First-principles data

Compound & Case & Functional & Remark & Result \\
\hline
layered hexagonal phase of Al0.75Sc0.25N containing zinc at 8.33% and zirconium at 8.33% of the cation sites, constrained to stay flat & stress-free, one quasi-random Al28Sc12Zr4Zn4N48 cell & r2SCAN+rVV10 & - & volume per cation site 22.39 Å³; c/a ratio 1.263 \\
layered hexagonal phase of GaN containing calcium at 16.7% and silicon at 16.7% of the cation sites, constrained to stay flat & clamped to the wurtzite phase's (0001) plane at +2% biaxial strain, one quasi-random Ga32Ca8Si8N48 cell & r2SCAN+rVV10 & - & volume per cation site 22.92 Å³; c/a ratio 1.476; mean in-plane stress (positive if tensile) -7.1 GPa \\
wurtzite GaN co-doped with Be (8.33% of cation sites) and Si (8.33% of cation sites) & stress-free, one quasi-random Ga40Be4Si4N48 cell, lowest unconstrained path found for polarization reversal in 48 formula units & r2SCAN+rVV10 & - & volume per cation site (at the transition state) 22.13 Å³; c/a ratio (at the transition state) 1.651; theoretical band gap (at the transition state) 2.46 eV \\
polar orthorhombic (Pca21) Hf0.5Zr0.5O2 with Y on 12.5% of the cation sites and W on 6.25% of the cation sites & stress-free, one quasi-random Hf13Zr13Y4W2O64 cell, uniform polarization reversal with oxygen crossing the cation planes, through Pbcm & r2SCAN+rVV10 & - & volume per cation site (at the transition state) 33.19 Å³; theoretical band gap (at the transition state) 2.55 eV \\
HfO2:Na (Pca2₁, 6.25% cation-site substitution, 4.69% of O sites vacant for charge balance) & stress-free, one quasi-random Hf30Na2O61 cell & r2SCAN+rVV10 & - & volume per cation site 33.28 Å³; mean polar displacement of the anions from their fluorite sites 0.215 Å \\
t-ZrO2:Al (P42/nmc) with 12.5% Al on the cation sublattice and 3.12% charge-compensating V_O on the O sublattice & clamped to the polar phase's (001) plane at -2% biaxial strain, in its own lowest orientation, one quasi-random Zr28Al4O62 cell & r2SCAN+rVV10 & the tetragonal cell is distorted, and is tetragonal only on average & volume per cation site 32.81 Å³; mean in-plane stress (positive if tensile) -2.8 GPa \\
HfO2:La (Pca2₁, 6.25% cation-site substitution, 1.56% of O sites vacant for charge balance) & (111) film at -1% biaxial strain, one quasi-random Hf30La2O63 cell, uniform polarization reversal with oxygen crossing the cation planes, through Pbcm & r2SCAN+rVV10 & - & volume per cation site (at the transition state) 32.91 Å³; theoretical band gap (at the transition state) 3.92 eV \\
polar orthorhombic (Pca21) ZrO2 with Sc on 12.5% of the cation sites and compensating vacancies on 3.12% of the O sites & clamped to the polar phase's (001) plane at 0% biaxial strain, in its own lowest orientation, one quasi-random Zr28Sc4O62 cell & r2SCAN+rVV10 & - & volume per cation site 33.80 Å³; mean in-plane stress (positive if tensile) 0.0 GPa \\
HfO2 in the tetragonal P42/nmc phase with 12.5% cerium substitution on the cation sublattice & clamped to the polar phase's (001) plane at -2% biaxial strain, in its own lowest orientation, one quasi-random Hf28Ce4O64 cell & r2SCAN+rVV10 & the tetragonal cell is distorted, and is tetragonal only on average & volume per cation site 33.80 Å³; mean in-plane stress (positive if tensile) -5.3 GPa \\
layered hexagonal phase of GaN containing strontium at 4.17% and silicon at 4.17% of the cation sites, constrained to stay flat & stress-free, one quasi-random Ga44Sr2Si2N48 cell & r2SCAN+rVV10 & - & volume per cation site 22.59 Å³; c/a ratio 1.409 \\
tetragonal (P42/nmc) Hf0.5Zr0.5O2 co-doped with 6.25 at.% Si and 6.25 at.% Ce (cation basis) & stress-free, one quasi-random Hf14Zr14Si2Ce2O64 cell & r2SCAN+rVV10 & the tetragonal cell is distorted, and is tetragonal only on average & volume per cation site 33.80 Å³ \\
polar orthorhombic (Pca21) ZrO2 & (011) film at -1% biaxial strain, lowest unconstrained path found for polarization reversal in 32 formula units & r2SCAN+rVV10 & - & volume per cation site (at the transition state) 33.92 Å³; theoretical band gap (at the transition state) 4.49 eV \\